First-principles data

strontium cerium nitride SrCe₂N₃ in P6₃/mmc, (101̄4)-oriented surface by DFT (r2SCAN) → surface energy 1.01 J/m²
Pt2Cu3 in R-3m, (01-12) surface by DFT (r2SCAN) → surface energy 1.82 J/m²
TaCoB2 in Pnma, (210) surface, no spin by DFT (r2SCAN) → surface energy 2.88 J/m²
calcium neodymium cobalt oxide CaNdCoO₄ in I4mm, (1 0 1)-oriented surface, no spin by r2SCAN+U (remark: may be polar) → surface energy 1.76 J/m²
lanthanum nickel telluride La₂Ni₂Te in P6̄m2, (112̄4)-oriented surface, no spin by r2SCAN+rVV10 → surface energy 1.03 J/m²
KNbO2(SeO4)·H2O in P21/c, (100) surface by DFT (r2SCAN) → surface energy 0.29 J/m²
Fe4GaAl3 in Pmmm, (001) surface by DFT (r2SCAN) → surface energy 1.71 J/m²
vanadium carbide V₅C₂ in C2/c, (1 1 1̄)-oriented surface by DFT (r2SCAN) → surface energy 2.96 J/m²
CuIn2Se4 in Fd-3m, (310) surface by r2SCAN+rVV10 → surface energy 0.43 J/m²
LaGeBi in Cmcm, (0 2 1)-oriented surface by r2SCAN+rVV10 → surface energy 0.81 J/m²
barite (BaSO₄), (1 1 0)-oriented surface by r2SCAN+rVV10 → surface energy 0.65 J/m²
lead lanthanum telluride PbLa₂Te₄ in C2/m, (4 0 1̄)-oriented surface by r2SCAN+rVV10 → surface energy 0.37 J/m²
NiSeO4 in Cmcm, (011) surface by r2SCAN+U → surface energy 0.63 J/m²
ilmenite-type MgGeO₃, (101̄7)-oriented surface by r2SCAN+U → surface energy 1.31 J/m²
Y-Ga compound Y₂Ga in Pnma, (0 1 1)-oriented surface by r2SCAN+rVV10 → surface energy 1.41 J/m²
zinc beryllium oxide ZnBeO₂ in I4̄2d, (1 0 2)-oriented surface by DFT (r2SCAN) → surface energy 1.31 J/m²
Ir3B2 in Fdd2, (331) surface by DFT (r2SCAN) → surface energy 2.25 J/m²
Tb-Al compound Tb₂Al in Pnma, (0 1 2)-oriented surface by DFT (r2SCAN) → surface energy 1.19 J/m²
NiIn4Sn4 in Cmmm, (001) surface, no spin by r2SCAN+rVV10 → surface energy 0.61 J/m²
Li-Ru-In compound LiRuIn₂ in Fm3̄m, (1 1 0)-oriented surface by DFT-PBEsol → surface energy 1.09 J/m²
ordered ZnTe₀.₂₅Se₀.₇₅ in I4̄2m, (1 0 2)-oriented surface by DFT (r2SCAN) → surface energy 0.38 J/m²
Cu-Zn compound Cu₇Zn₉ in Pm3̄m, (3 2 1)-oriented surface by DFT (LDA) → surface energy 1.56 J/m²
LiInSnO4 in Imma, (110) surface by DFT (r2SCAN) (remark: may be polar) → surface energy 1.23 J/m²
Ti-Rh compound Ti₄Rh₃ in R3̄, (145̄0)-oriented surface by DFT (r2SCAN) → surface energy 1.92 J/m²